Task: estimate the SCAN result for Mg₆FeGe₂ (P-62m) (-4.5% biaxial strain in the (11-20) plane).
Answer: magnetization M 0.22 μ_B/atom

Task: estimate the r²SCAN+D3(BJ) result for Pb₃VHfS₁₀ (P3m1).
Answer: magnetization M 0.07 μ_B/atom

Task: estimate the HISS result for FeTl₂BiO₆ (P1) (spins 120° spiral).
Answer: magnetization M 0.00 μ_B/atom

Q: What does DFT-PBEsol give for ordered Hf₀.₅Zr₀.₅Mn₂ (F-43m) (spins up-up-down-down)?
A: The magnetization M is 0.00 μ_B/atom.

Q: What does DFT-PBEsol give for a two-dimensional crystal of PtVSe₂Te₂?
A: The magnetization M is 0.14 μ_B/atom.

Q: What does DFT-r2SCAN give for SrCu2AsF8 (P-1)?
A: The magnetization M is 0.08 μ_B/atom.

Task: estimate the DFT-r2SCAN result for Fe₃CrLi₄O₈ (P2/m).
Answer: magnetization M 1.12 μ_B/atom

Q: What does DFT-r2SCAN give for NpLi₄O₅ (I4/m)?
A: The magnetization M is 0.10 μ_B/atom.